DFT results

wurtzite GaN (P63mc), Ca on Ga's site next to Ge on Ga's site, charge +1, spin 1/2, about C1 symmetry, nucleus: Ga with 4 N at 1.92 to 1.98 Å, 1.98 Å from the atom with the most spin; DD-PBE0 on HSE06 geometries (remark: the isotropic part lacks core polarization); isotropic hyperfine parameter a(⁶⁹Ga): -79.9 MHz; dipolar hyperfine coupling T(⁶⁹Ga) (A∥ = A_iso + 2T): -1.98 MHz
beta-Ga2O3 (C2/m), Zr on Ga's site next to interstitial O, charge 0, spin 1/2, on the Ga site with 6 O at a mean 2.00 Å, about C1 symmetry, nucleus: Ga with 4 O at 1.83 to 1.89 Å, 2.38 Å from the atom with the most spin; PBEsol on HSE06 geometries (remark: this charge is never the stable one; the isotropic part lacks core polarization); isotropic hyperfine parameter a(⁶⁹Ga): -31.7 MHz; dipolar hyperfine coupling T(⁶⁹Ga) (A∥ = A_iso + 2T): -0.56 MHz